DFT results

formula & symmetry & case & method & remark & result \\
\hline
Au₂Cu₂Sn (100) surface & P4/mbm & film thickness 3.5 Å & SG4 & - & work function 4.32 eV \\
L12 MnNi₃ & Pm-3m & copper atom occupying a nickel lattice site, site fraction 1/24 & DFT-r2SCAN & - & density of states within about 0.4 eV of the Fermi level 0.646 states/eV per atom; spin polarisation near the Fermi level -28.40 %; net spin moment of the cell 44.01 μB; largest spin moment on one atom 3.635 μB \\
CuInLa & P-62m & - & BEEF-vdW & doubtful: it includes the strain energy of another functional's geometry & formation energy -0.40 eV per atom \\
CMoTi & R3m & chromium atom occupying a molybdenum lattice site (site 2 of 2), site fraction 1/8 & HISS & - & density of states within about 0.4 eV of the Fermi level 0.440 states/eV per atom \\
Ni9AgAu2C3 & P-3m1 & - & DFT-PBEsol & - & formation energy 0.07 eV per atom \\
AlNNbTi & P-6m2 & neutral nitrogen vacancy, 32-atom cell, chemical potentials of the pure elements & DFT-PBEsol & - & formation energy 3.74 eV \\
perovskite lanthanum titanium trioxide (100) surface & Pnma & film thickness 8.4 Å & DFT-PBEsol & doubtful: this method may have relaxed the cell to another structure than the given one & density of states within about 0.2 eV of the Fermi level 0.481 states/eV per atom \\
C₂SiTa & P-4m2 & zirconium atom occupying a tantalum lattice site, site fraction 1/8 & DFT-HSE06 & doubtful: it includes the strain energy of another functional's geometry & substitution energy -0.45 eV \\